Simulation summary

first intermediate in the aqueous cleavage of the Si-O bond of SiF3-OSi(NH2)3 (a cluster model of silicon oxynitride) by HF with H3O⁺, 3 further explicit waters, etchant at 1 mol/L, its parts already together, associative path; at this point: adduct / B3LYP-D4/C-PCM / Si–O distance to the leaving group: 1.669 angstrom
reduced-density amorphous InGaZnO4 (ρ = 5.24 g cm⁻³), O atom (bonded to 2 In and 2 Zn; 3.48 Å from the defect) at an O vacancy holding one H (charge +1; as H on metal; the missing O was bonded to 1 In, 2 Ga and 1 Zn; nearest metals Ga at 2.0 Å, Ga at 2.0 Å, Zn at 2.1 Å, In at 2.4 Å and Zn at 3.7 Å) / HSE06 on r2SCAN geometries (remark: such values missed their lab check; a learned potential made the glass; the structure isn't a minimum in HSE06) / ¹⁷O quadrupole coupling C_Q (eQV_zz/h): -3.81 MHz
ZrHfO4 [No. 7], Hf vacancy, polar orthorhombic phase, Hf and Zr in alternate (001) planes, charge -3, spin 1/2, about C1 symmetry, nucleus: Hf with 7 O at 2.04 to 2.26 Å, 3.21 Å from the atom with the most spin / DD-PBE0 on HSE06 geometries (remark: this charge is never the stable one; the isotropic part lacks core polarization) / A_iso(¹⁷⁷Hf): -2.86 MHz / axial part (A∥ − A_iso)/2 of the ¹⁷⁷Hf hyperfine tensor: -0.13 MHz
interstitial oxygen in amorphous indium gallium oxide (In:Ga = 1:5), site whose q = 0 optimized structure is a peroxide, cation distances 1.89 Å (Ga) and 2.19 Å (In) for one O, 1.92 and 1.99 Å (both Ga) for the other / r2SCAN (remark: a learned potential made the glass; not checked against measurements, and a related check on crystals missed; a single hole may be bound too weakly; one site in one model; a lower form of another sort isn't counted) / (−/0) CTL below the CBM: 1.06 eV / (2−/−) CTL below the CBM: 1.63 eV / (−/0) CTL above the VBM: 0.96 eV / (2−/−) CTL above the VBM: 0.39 eV
gas-phase reaction HfCp2(OtBu)2 → HfCp2(OH)(OtBu) + Me2C=CH2 / ωB97M-V//PBE0-D3(BJ) (remark: not checked against measurements) / enthalpy of reaction at 298 K: 71.2 kJ/mol / Gibbs free energy change of the reaction at 298 K and 1 bar: 15 kJ/mol / Gibbs free energy change of the reaction at 500 K and 1 bar: -26 kJ/mol / Gibbs free energy change of the reaction at 700 K and 1 bar: -67 kJ/mol
HCl on Cl-precovered Rh(111) (4.0 Cl/nm²), surface cell area 1.01 nm² / rev-vdW-DF2 (remark: an adsorbed state may be short-lived) / net atoms-in-molecules (AIM) charge of the adsorbate: 0.06 e / Δφ on adsorption: -0.21 eV / highest harmonic wavenumber of the adsorbate: 2636 cm-1
hcp Ru(0001) / D022 Al3Ti(112) junction, bottom layer named first, 13:3 surface-cell coincidence, residual strain ≤ 2%, close-packed rows at 21° to those of the preceding crystal / r2SCAN (remark: an idealized interface) / interfacial layer separation between the bottom Ru and the top Al3Ti: 2.19 angstrom / d_min(Ru–Al) across the lower Ru/upper Al3Ti interface: 2.44 angstrom / d_min(Ru–Ti) across the lower Ru/upper Al3Ti interface: 2.34 angstrom
SiBr2 adsorbed on Si-terminated ZrSi2(021) (axes c < a < b) / r2SCAN+rVV10//rev-vdW-DF2 (remark: the same calculation in rev-vdW-DF2 missed its lab check on binding energies; some starts fell apart, so it may be short-lived) / harmonic Gibbs free energy of adsorption at 10 Pa and 200 °C: -1.44 eV / harmonic Gibbs free energy of adsorption at 10 Pa and 300 °C: -1.18 eV / harmonic Gibbs free energy of adsorption at 10 Pa and 400 °C: -0.92 eV